AlIn7As5Sb3 (Pm, No. 6), Sn atom occupying an As lattice site (site 1 of 5), 1 out of 10; DFT (PBEsol) (remark: doubtful: it includes the strain energy of another functional's geometry); substitution energy 1.08 eV
AuLaS2 (Pbcm, No. 57), Y atom occupying a La lattice site, 1 out of 8; DD-r²SCANH+SOC; computed maximum gap around the Fermi energy 2.150 eV; computed gap between the highest occupied and lowest unoccupied levels 2.150 eV
HgCd4SeTe4 (Cm, No. 8), (010) surface plane, 6.8 Å slab; DFT (LDA); electron affinity χ 3.94 eV
Hf5Te4 (I4/m, No. 87), Mo atom occupying a Hf lattice site (12-fold site), 1 out of 15; DFT (r2SCAN); a-axis lattice constant 10.61 Å; unit cell dimension c 3.830 Å; avg. dopant–NN distance (12 neighbors) 3.041 Å; volumetric strain based on volume per atom -1.122 %
Ca3YZr2N6 (C2/m); DFT (LDA) (remark: doubtful: it includes the strain energy of another functional's geometry); E_f -1.98 eV atom⁻¹
In2B2As3Sb (Cm), (010) surface, 5.6 Å film; hybrid DFT (HSE06) (remark: doubtful: it includes the strain energy of another functional's geometry); surface formation energy 0.46 J/m2
HCdOF, (010) film, about 11 Å thick (on the ordered crystal's own axes); N12-SX; computed E_gap 3.94 eV
Ag2SbBS4 (Pmn21, No. 31); hybrid DFT (HSE06); computed maximum gap around the Fermi energy 1.917 eV; computed gap between the highest occupied and lowest unoccupied levels 1.917 eV